DFT results

1. clean Cu(111) surface after addition of 13.7 H/nm², recoil ejection of CuH from the surface, CuH kicked as a unit along the outward surface normal, shared ligands included, 9 Cu-Cu, 2 Cu-H and 2 H-Cu surface bonds, Cu 0.79 Å below the topmost atom, 0.66 nm² supercell, T = 0 K, one 5.716 eV recoil trajectory, fragment taken as the kicked atoms with whatever ligands clung to them, less any lost: r2SCAN molecular dynamics sphere-projected magnetic moment of the leaving fragment at 13.95 fs 0.00 Bohr magnetons, sphere-projected magnetic moment of the leaving fragment at 26.97 fs 0.00 Bohr magnetons, sphere-projected magnetic moment of the leaving fragment at 40.17 fs 0.00 Bohr magnetons, sphere-projected magnetic moment of the leaving fragment at 55.57 fs 0.00 Bohr magnetons, sphere-projected magnetic moment of the leaving fragment at 73.17 fs 0.00 Bohr magnetons, sphere-projected magnetic moment of the leaving fragment at 99.57 fs 0.00 Bohr magnetons
2. initially bare Al(111), then modified (added Cl: 14.5 per nm²), recoil ejection of AlCl from the surface, kick along the outward normal to the group fragment of 1 Al and 1 Cl as a whole with ligands that it shared with its neighbours, which has 8 Al-Al and 1 Cl-Al bonds to the surface and whose Al lies 5.68 Å below the highest atom, 0.83 nm² cell at 0 K, one trajectory after a recoil of 11.31 eV, the departing fragment being the kicked atoms with any ligands that hung on them, less any that have broken away: r2SCAN molecular dynamics sphere-projected magnetic moment of the leaving fragment at 8.97 fs 0.00 Bohr magnetons, sphere-projected magnetic moment of the leaving fragment at 18.46 fs 0.00 Bohr magnetons, sphere-projected magnetic moment of the leaving fragment at 28.52 fs 0.00 Bohr magnetons, sphere-projected magnetic moment of the leaving fragment at 41.18 fs 0.00 Bohr magnetons, sphere-projected magnetic moment of the leaving fragment at 59.81 fs 0.00 Bohr magnetons, sphere-projected magnetic moment of the leaving fragment at 83.73 fs 0.00 Bohr magnetons
3. originally bare monoclinic HfO₂(1̄11) on which O has been replaced by 2 Br at 3.1 per nm², recoil ejection of HfBr from the surface, E_kick = 27.44 eV away from the surface along its normal, on HfBr as a whole incl. bridging ligands, single run, 4 Hf-O, 1 Hf-Br and 1 Br-Hf anchoring bonds, Hf 2.50 Å below the topmost atom, 1.31 nm² cell, 0 K, fragment tracked as kicked atoms with attached ligands, dissociated ones removed: r2SCAN molecular dynamics sphere-projected magnetic moment of the leaving fragment at 13.03 fs 0.00 Bohr magnetons, sphere-projected magnetic moment of the leaving fragment at 23.35 fs 0.00 Bohr magnetons, sphere-projected magnetic moment of the leaving fragment at 36.22 fs 0.00 Bohr magnetons, sphere-projected magnetic moment of the leaving fragment at 49.63 fs 0.00 Bohr magnetons, sphere-projected magnetic moment of the leaving fragment at 65.52 fs 0.00 Bohr magnetons, sphere-projected magnetic moment of the leaving fragment at 81.68 fs 0.00 Bohr magnetons